First-principles data

| formula | space group | theory | density [g/cm³] | mean distance to the nearest neighbour [Å] | lattice constant a [Å] | lattice constant b [Å] | lattice constant c [Å] | mean distance from the Hf site to its 4 nearest neighbours [Å] |
|---|---|---|---|---|---|---|---|---|
| Ag2 Hf1 Se3 | Imm2, no. 44 | DFT (r2SCAN) | 6.348 | 2.544 | 4.330 | 12.43 | 6.134 | 2.531 |